Computed values

## hexagonal La₂O₃ (space group No. 164), Al(La)–Hᵢ, charge 0, spin 1/2, about C1 symmetry, nucleus: La with 7 O at 2.33 to 2.92 Å, 3.74 Å from the atom with the most spin
DD-PBE0 on HSE06 geometries results
remark: this charge is never the stable one; the cell is far too small for this state; the isotropic part lacks core polarization
isotropic part of the ¹³⁹La hyperfine tensor: 53.2 MHz
¹³⁹La dipolar hyperfine term A_dip (A∥ = A_iso + 2A_dip): 5.52 MHz